Computed values

We ran MS-PBEl on CrNi2Sn (space group Pm-3m) (remark: not the ground state) and found that its density of states within about 0.4 eV of the Fermi level is 0.579 states/eV per atom, its spin polarisation near the Fermi level is 28.97 % and its largest spin moment on one atom is 2.666 μB.